Simulation summary

With r2SCAN + Landauer transport, we obtain for sulfur at an asymmetric Σ75 (3 -4 0)/(2 -11 10) grain boundary with a misorientation of 52.2° in CsCl-type RuAl (lowest arrangement found, 3.0 solute atoms per nm²) (remark: this method missed its lab check on pure metals' clean boundaries; the solute changed the boundary's structure) a solute contribution to the specific grain boundary resistance of 0.323 fΩ m², a resistance-area product of 1.66 fΩ m², a mean electron reflectance with the (3 -4 0) grain as the incident side of 69.3 %, a mean electron reflectance with the (2 -11 10) grain as the incident side of 69.4 % and a conductance per area from the Landauer formula of 0.4168 ×10¹⁵ S/m².
Calculations on asymmetric Σ75 boundary between bcc Mo grains with (3 -4 0) and (2 -11 10) boundary planes, misorientation 52.2°, with an interstitial C atom (site ranked 87 of 140 from the most stable by a learned potential, 0.67 solute atoms per nm²) with r2SCAN + Landauer transport (remark: this method missed its lab check on pure metals' clean boundaries) yield a solute contribution to the specific grain boundary resistance of 0.039 fΩ m², a resistance-area product of 0.983 fΩ m², a mean electron reflectance with the (3 -4 0) grain as the incident side of 54.0 %, a mean electron reflectance with the (2 -11 10) grain as the incident side of 53.3 % and a conductance per area from the Landauer formula of 0.5458 ×10¹⁵ S/m².